Simulation summary

SrRuP (P4/nmm, #129) / r2SCAN+rVV10 / shear modulus μ: 32.9 GPa / Young's modulus of elasticity: 80.1 GPa / Poisson's ratio: 0.22 / density: 5.06 g/cm^3 / hydrostatic bulk modulus: 37.7 GPa / universal anisotropy factor A$_{U}$: 3.6
CsNpS3 (Pm-3m) / r2SCAN+rVV10 / Fermi-level density of states g(E$_{F}$) in the presence of SOC: 0.37 per eV per atom
Ti$_{2}$Ir$_{5}$GaB$_{2}$ (P4/mbm, #127) / r2SCAN / ρλ product along the least favorable axis: 137 ×10⁻¹⁶ Ω m²
K3Dy2TmSe6 (No. 12) / r2SCAN+rVV10 / average volume per atom: 28.1 Å^3/atom
Pd$_{5}$CuAu$_{2}$ (I4/mmm, #139) / r2SCAN / calculated band gap with SOC: 0.00 eV
Li$_{2}$PbPaCl$_{8}$ (P$\bar{1}$, #2) / r2SCAN+rVV10 / energy above the ground-state hull: 60 meV atom⁻¹ / cohesive energy of the solid: 3.95 eV per atom / density: 3.71 g/cm^3 / formation energy per atom including spin-orbit coupling: -1.943 eV per atom
Ni$_{8}$Sn (I4/mmm, #139) / r2SCAN / 3d orbital population per Ni atom (occupied states): 8.8 / occupied Ni 3d band centre relative to E$_{F}$: -2.11 eV / 5s orbital population per Sn atom (occupied states): 1.4 / occupied Sn 5s band centre relative to E$_{F}$: -8.95 eV / 5p orbital population per Sn atom (occupied states): 3.1 / occupied Sn 5p band centre relative to E$_{F}$: -4.73 eV
LaY4Te5 (Immm) / r2SCAN+rVV10 / bulk modulus B$_{0}$: 67 GPa
Ti$_{6}$Bi$_{2}$N (P$\bar{3}$m1, #164) / r2SCAN (remark: metallic, and in good metals electrons carry most of the heat) / Pugh ratio (K/G): 2.94 / longitudinal speed of sound: 4.57 km s⁻¹ / shear wave velocity: 2.21 km s⁻¹ / mean acoustic wave velocity: 2.49 km s⁻¹ / T$_{Debye}$: 289 K / minimum lattice thermal conductivity: 0.76 W/(m K)
Fe4Ti2O9 (P-1) / r2SCAN+U / magnetization: 0.60 T
MgMnO$_{2}$ (P2$_{1}$/m, #11) / r2SCAN+U / average volume of magnesium atoms by Bader partitioning: 4.6 Å^3 / average volume of manganese atoms by Bader partitioning: 9.3 Å^3 / average volume of oxygen atoms by Bader partitioning: 13.3 Å^3
C$_{7}$H$_{6}$BFO$_{3}$ (P$\bar{1}$, #2) / r2SCAN+rVV10 shifted to the HSE06 gap / static index of refraction (electronic only): 1.78 / clamped-ion dielectric permittivity ε(∞): 3.17 / refractive index at 589 nm: 1.84 / long-wavelength Δn: 0.485 / 589 nm birefringence: 0.570 / ν$_{d}$: 16
In$_{3}$Ti$_{2}$Cl$_{9}$ (Cmc2$_{1}$, #36) / r2SCAN+U+rVV10 / formation energy: -1.50 eV per atom
I-phase copper(I) tetrathiomolybdate / r2SCAN+rVV10 / shortest Mo–S bond length: 2.23 Å / shortest Cu–S bond length: 2.29 Å
Al$_{2}$CrS$_{4}$ (Imma, #74) / HSE06 / calculated band gap: 0.64 eV
ScTiCu$_{4}$Ga$_{2}$ (P4/mmm, #123) / r2SCAN / Sc 3d contribution to N(E$_{F}$) in states per eV per Sc atom: 0.41 / Ti 3d contribution to N(E$_{F}$) in states per eV per Ti atom: 0.70 / Cu 3d contribution to N(E$_{F}$) in states per eV per Cu atom: 0.063 / Ga 4s contribution to N(E$_{F}$) in states per eV per Ga atom: 0.014 / Ga 4p contribution to N(E$_{F}$) in states per eV per Ga atom: 0.16